First-principles data

formula & space group & case & method & isotropic hyperfine interaction with the oxygen-17 nucleus [MHz] & anisotropic ¹⁷O hyperfine coupling constant b (A∥ = a + 2b) [MHz] & eQV_zz/h at the ¹⁷O nucleus [MHz] & asymmetry parameter of the electric-field-gradient (EFG) tensor & local spin population from Voronoi analysis [electrons] & s-projected spin magnetization within the atom's PAW sphere [electrons] \\
\hline
monoclinic HfO$_{2}$ & P2$_{1}$/c & Hf-site Co, charge -2, spin 3/2, about C1 symmetry, nucleus: O with 3 Hf at 2.09 to 2.17 Å and 1 Co at 2.29 Å, 2.29 Å from the atom with the most spin & DFT-HSE06 & -8.92 & -1.82 & -0.77 & 0.59 & 0.022 & 0.003 \\